Task: estimate the rev-vdW-DF2 result for Zr substituting for one Ir atom at a depth of 4.4 Å in Al/Ir-terminated IrAl(110).
Answer: z(Zr) − z(top atoms of clean surface) -4.22 Å, Zr off-centering distance 0.21 Å, shortest Zr–Al distance 2.77 Å, shortest Zr–Ir distance 2.78 Å, Bader charge on Zr 1.29 e and greatest distance moved by a host atom 0.32 Å